Within r2SCAN, Ca2AuCu3 (Cm) is found to have an electron-phonon resistivity at 300 K of 9.6 μΩ·cm.

Within PBEsol, Ta2V3Cr (R-3m) is found to have an elastic modulus C33 of 336.1 GPa, an elastic modulus C44 of 84.91 GPa, a Poisson's ratio (Voigt–Reuss–Hill average) of 0.337, a polycrystalline longitudinal sound velocity of 5.548 km s⁻¹, a transverse elastic wave velocity in the polycrystal of 2.753 km s⁻¹ and a Debye temperature from elastic constants of 378.8 K.

Within HSE06, tetragonal SrLi2SiTe4 (I-42m) ((001)-plane biaxial strain: +1.6%) is found to have a calculated lowest direct bandgap of 1.327 eV, an E_strained − E_unstrained of 2.185 meV per atom and an average of the two in-plane principal stresses (tension taken as positive) of 0.721 GPa.

triclinic Mg4ZnCdSe6 (P1) was studied in PBEsol, where its polycrystalline longitudinal sound velocity equals 4.249 km s⁻¹, its transverse elastic wave velocity in the polycrystal equals 2.027 km s⁻¹ and its Debye temperature from elastic constants equals 229.7 K.